Calculated properties

formula & case & method & remark & initial-state energy (molecule next to the bond) referenced to the free gas and the bare glass [eV] \\
\hline
borophosphosilicate glass with a 3:2:14 molar ratio of boron to phosphorus to silicon (model composition Si$_{28}$B$_{6}$P$_{4}$O$_{75}$) & reaction P-O + HBr → P-Br + H-O of one molecule with one P-O bond, at a representative 1.56 Å P–O bond, attacked P coordinated by 4 O, leaving O by 1 P and 1 Si, P–O–Si angle 143° & r2SCAN on r2SCAN+rVV10 geometries & not checked against measurements; the glass is a bond-switching model; includes a lasting rearrangement of the glass & -0.11 \\